- La₄Ni₂HfTiO₁₂ (P1̄): r2SCAN+U volumetric mass density 7.16 g cm⁻³, energy relative to competing phases 18 meV atom⁻¹